When a Pb_Si center in La2AlSi [Pmc21] (on 1 of 8 sublattice sites) is calculated with GAM (remark: doubtful: it includes the strain energy of another functional's geometry), the substitution energy is 0.8 eV. When an Au_Zn center (12-fold site) in AgCu4Zn8 [C2/m] (on 1 of 16 sublattice sites) is calculated with r2SCAN meta-GGA, the substitution energy is -0.1 eV. We ran DD-r2SCANH on La substituting for Y in Y6MoO12 [R-3] (5.56% La) (remark: doubtful: the cell may not be fully relaxed) and found that its calculated largest gap near E_F is 4.504 eV and its calculated occupied-unoccupied gap is 4.504 eV. We ran HISS on RbKMoCl4Br2 [C2] and found that its largest single-site spin moment (m_max) is 1.549 μ_B. We ran GGA-PBEsol on a neutral V_Ru center in LaBiRu2O6 [Imm2] (relative to the pure elements, supercell of 30 atoms) (remark: doubtful) and found that its formation enthalpy is -1.3 eV. We ran BEEF-vdW on a thin film exposing the (001) face of GeTe2 (approx. thickness 12 Å, Se instead of the outermost Te) and found that its EA is 5.0 eV. Experiment gives UPtGa (P-62m) a band gap of 0 eV (ZrNiAl type, a metal, no gap). We ran GGA-PBEsol on UPtGa [P-62m] and found that its calculated E_gap is 0.0 eV. When an atomically thin sheet of Zr3TiSe8 [R-3m] (1L nanosheet) is calculated with rVV10, the E_f is -1.1 eV atom⁻¹. We ran SevenNet-0 (machine-learned potential) on VIr2Se6 [C2/m] and found that its isotropic shear modulus μ (Hill approximation) is 29.33 GPa, its Young's modulus E in the Hill approximation is 78.58 GPa, its highest zone-center phonon frequency of the computed cell is 238.9 cm⁻¹, its VRH Poisson's ratio is 0.340, its polycrystalline P-wave velocity is 3.768 km s⁻¹ and its transverse acoustic velocity v_T in polycrystalline form is 1.858 km s⁻¹. When Cu4Zn5 [I4/mmm] is calculated with GGA-PBEsol, the V/N is 13 Å³ per atom. When TaTiCo3Ru3 [Pm] is calculated with r2SCAN meta-GGA, the E_f is -0.1 eV atom⁻¹. When the (100) face of Hg2SeTe [P-4m2] (20.2-Å-thick slab) is calculated with DFT-LDA (remark: doubtful: it includes the strain energy of another functional's geometry), the surface energy γ is 0.3 J/m^2. We ran GGA-PBEsol on the (010) face of Zr2Ti3N5 [Immm] (6.6-Å-thick slab) (remark: doubtful) and found that its electronic density of states near the Fermi level (within about 0.2 eV) is 0.460 states/eV per atom. We ran DFT-LDA on the (100) face of K2MgH3F [Immm] (9.9-Å-thick slab) and found that its EA is 1.0 eV. We ran GGA-PBEsol on the (110) face of V5RhPt4 [P4/mmm] (5.7-Å-thick slab) and found that its electronic density of states near the Fermi level (within about 0.2 eV) is 1.143 states/eV per atom. We ran r2SCAN meta-GGA on the (10-11) face of Au2AgZn4 [R-3m] (3.7-Å-thick slab) and found that its average nearest-neighbor distance ⟨d_NN⟩ is 2.531 Å, its film thickness measured between the outermost atomic centers is 2.972 Å and its minimum nearest-neighbour distance is 2.483 Å. We ran GGA-PBEsol on the (100) face of RbNa2Bi [Pmmn] (10.9-Å-thick slab) and found that its surface energy γ is 0.3 J/m^2. When a thin film exposing the (110) face of MnCoPtGa (approx. thickness 8 Å, Ni instead of the outermost Co) is calculated with HSE06 hybrid DFT, the workfunction is 4.5 eV. When Zr substituting for Hf (site 2 of 2) in Hf4GaSnN2 [P-6m2] (1 in 16) is calculated with r2SCAN meta-GGA, the unit cell dimension a is 3.230 Å, the cell parameter along the c axis is 14.19 Å, the avg. dopant–NN distance (3 neighbors) is 2.281 Å and the per-atom volume change ΔV/V_0 is 0.298 %. When MgCdSc3Ag [I4/mmm] is calculated with MACE-MPA-0 (machine-learned potential), the E_f is -0.2 eV atom⁻¹. We ran r2SCAN meta-GGA on the (11-20) face of TaSnSe2 [P-6m2] (8.5-Å-thick slab) and found that its surface energy γ is 0.8 J/m^2. We ran r2SCAN meta-GGA on the (110) face of HfCu4Zn4 [I4/mmm] (11.9-Å-thick slab) and found that its surface energy γ is 1.3 J/m^2. We ran GAM on the (001) face of PtBiSb [P213] (13.2-Å-thick slab) and found that its electronic density of states near the Fermi level (within about 0.2 eV) is 0.381 states/eV per atom. When a Sn_Al center in fluorite-type AuAl2 (on 1 of 16 sublattice sites) is calculated with HSE06 hybrid DFT, the electronic density of states near the Fermi level (within about 0.4 eV) is 0.235 states/eV per atom.